1. Ti<sub>3</sub>GeO<sub>8</sub> (C222): DFT (r2SCAN) largest longitudinal e 0.31 C/m², largest longitudinal d 1.7 pC/N, largest shear d 5.4 pC/N, size of hydrostatic d 0.0 pC/N, largest longitudinal g 7.0 mV m/N, largest thickness coupling k2 0.2 %
2. BaCaSn (P4/nmm), at a temperature of 300 K: DFT (r2SCAN) frequency below which heat is carried (50%) 47 cm-1, frequency below which heat is carried (90%) 161 cm-1
3. CaGeS<sub>2</sub> (Pmc2<sub>1</sub>): DFT (r2SCAN) electron Frohlich coupling 0.850, electron polaron binding 26 meV, electron polaron mass 0.35 m_e, hole Frohlich coupling 1.30, hole polaron binding 40 meV, hole polaron mass 0.85 m_e
4. YInSe<sub>2</sub> (R-3m): r²SCAN and r²SCAN+rVV10 electronic permittivity 8.51, ionic permittivity 21.3, refractive index 2.92, birefringence 0.230, reflectance below the gap 0.240, electronic polarisability 19.1 Å³ per formula unit
5. Y2CoGa8 (P4/mmm): DFT (r2SCAN) resistivity at 300 K 21.0 μΩ cm
6. Sr<sub>4</sub>BiNTe (I4mm): r²SCAN and r²SCAN+rVV10 highest polar longitudinal frequency 375 cm-1
7. La<sub>2</sub>Hf<sub>2</sub>O<sub>7</sub> (P2<sub>1</sub>): hybrid DFT (HSE06) electronic permittivity 4.07, refractive index 2.02, birefringence 0.055, reflectance below the gap 0.114, electronic polarisability 18.9 Å³ per formula unit
8. low-temperature tetragonal Pr<sub>2</sub>NiO<sub>4</sub>: r²SCAN+U (remark: without LO-TO splitting) top optical phonon 704 cm⁻¹
9. MgCdGe<sub>2</sub>P<sub>4</sub> (I-4): DFT (r2SCAN) refractive indices for light polarised (across c) 3.066, refractive indices for light polarised (along c) 3.111
10. orthorhombic ErCoO<sub>3</sub>, at a temperature of 300 K: r²SCAN+U lattice thermal conductivity within one 100 nm grain (a) 6.7 W/(m K), lattice thermal conductivity within one 100 nm grain (b) 6.3 W/(m K), lattice thermal conductivity within one 100 nm grain (c) 5.8 W/(m K)
11. Tl<sub>3</sub>SbS<sub>3</sub> (R3m), electrons in the conduction band: r²SCAN with spin–orbit coupling highest power factor over relaxation time (300 K) 8.1 ×10¹⁰ W/(m K² s), highest power factor over relaxation time (600 K) 24 ×10¹⁰ W/(m K² s), highest power factor over relaxation time (900 K) 40 ×10¹⁰ W/(m K² s)
12. delafossite AgScO2 (R-3m): DFT (r2SCAN) rms displacement along one axis at 298 K (Ag) 0.111 Å, rms displacement along one axis at 298 K (Sc) 0.075 Å, rms displacement along one axis at 298 K (O) 0.078 Å